Computed values

iron monosilicide in #14, +1.6% uniaxial strain along [100] by DFT-r2SCAN => a-axis length 4.401 Å, b-axis length 4.384 Å, unit-cell parameter c 5.151 Å, volumetric mass density 6.398 g/cm^3, avg. NN distance rNN 2.303 Å, shortest Si–neighbor distance in the first coordination shell 2.303 Å [experimental value: unstrained FeSi (P213): density 6.1 g/cm³]
AgCo in #166, at 6 GPa by DFT-PBEsol => a-axis length 2.643 Å, unit-cell parameter c 13.12 Å, volumetric mass density 10.46 g/cm^3, avg. NN distance rNN 2.643 Å, shortest Co–neighbor distance in the first coordination shell 2.643 Å, longest Co bond length in the first coordination shell 2.667 Å
MnP-type molybdenum monoarsenide, -2% biaxial strain in the (001) plane by DFT-r2SCAN => a-axis length 5.918 Å, b-axis length 3.313 Å, unit-cell parameter c 6.484 Å, volumetric mass density 8.930 g/cm^3, avg. NN distance rNN 2.524 Å, shortest Mo–neighbor distance in the first coordination shell 2.524 Å
Ag3NbS2Se2 in Cmm2 by DFT-PBEsol => a-axis length 8.295 Å, b-axis length 8.675 Å, unit-cell parameter c 6.002 Å, volumetric mass density 4.910 g/cm^3, avg. NN distance rNN 2.427 Å